With PET-MAD-S 1.6 (machine-learned potential), we obtain for D022 TaPd3 (space group I4/mmm, #139) (+3.6% strain along the [100] axis, no transverse cell relaxation) an energy difference ΔE with respect to the unstrained lattice of 14.96 meV per atom and a stress along the uniaxial loading direction (positive for tension) of 8.398 GPa.

Calculations on Cu3SbS4 (space group P-43m, #215) ([111] axis strained uniaxially by +1.2%) with HSE yield an energy difference ΔE with respect to the unstrained lattice of 0.935 meV per atom and a stress along the uniaxial loading direction (positive for tension) of 1.273 GPa.

Calculations on ScAl2CNO (space group R-3m, #166) ([11-20] axis strained uniaxially by +1.5%) with r2SCAN+rVV10 yield an energy difference ΔE with respect to the unstrained lattice of 2.599 meV per atom and a stress along the uniaxial loading direction (positive for tension) of 4.978 GPa.

With Hartree-Fock+SOC, we obtain for SrPb3S4 (space group R-3m) (+1% uniaxial strain along [1-100], other dimensions held) an energy difference ΔE with respect to the unstrained lattice of 0.787 meV per atom and a stress along the uniaxial loading direction (positive for tension) of 0.853 GPa.

Calculations on gamma-CsPbI3 (space group Pnma) (-0.5% biaxial strain in the (001) plane) with r²SCAN yield an energy difference ΔE with respect to the unstrained lattice of 0.164 meV per atom and an avg. in-plane stress (+ = tension) of -0.115 GPa.

With r²SCAN, we obtain for Zn4SeSPo2 (space group I-4, #82) ([110] axis strained uniaxially by +2%) an energy difference ΔE with respect to the unstrained lattice of 2.061 meV per atom and a stress along the uniaxial loading direction (positive for tension) of 1.266 GPa.

With r2SCAN+D3(BJ)-ATM, we obtain for In4GaP5 (space group I-4) (-4.5% uniaxial strain along [100], other dimensions held) an energy difference ΔE with respect to the unstrained lattice of 18.62 meV per atom and a stress along the uniaxial loading direction (positive for tension) of -5.573 GPa.

With rigid-ion Morse (force field), we obtain for cubic tin(IV) oxide (space group Pa-3, #205) (+1% strain along the [111] axis, no transverse cell relaxation) an energy difference ΔE with respect to the unstrained lattice of 1.315 meV per atom and a stress along the uniaxial loading direction (positive for tension) of 3.771 GPa.

With SevenNet-l3i5 (machine-learned potential), we obtain for MgZnSe2 (space group R-3m, #166) (-1.2% (10-10) biaxial strain) an energy difference ΔE with respect to the unstrained lattice of -0.142 meV per atom and an avg. in-plane stress (+ = tension) of -0.568 GPa.

Calculations on BaS3 (barium trisulfide) (space group P-421m, #113) ((001) biaxial strain, ε∥ = +1.5%, ε⊥ = 0) with vdW-DF-C09 yield an energy difference ΔE with respect to the unstrained lattice of 3.569 meV per atom and an avg. in-plane stress (+ = tension) of 1.545 GPa.

With r²SCAN, we obtain for Mg2CdZnO4 (space group Cm, #8) (+0.5% (001) biaxial strain) an energy difference ΔE with respect to the unstrained lattice of 0.313 meV per atom and an avg. in-plane stress (+ = tension) of 0.778 GPa.

Calculations on zincblende carborundum (+0.5% (111) biaxial strain) with EDIP (force field) yield an energy difference ΔE with respect to the unstrained lattice of 0.819 meV per atom and an avg. in-plane stress (+ = tension) of 2.515 GPa.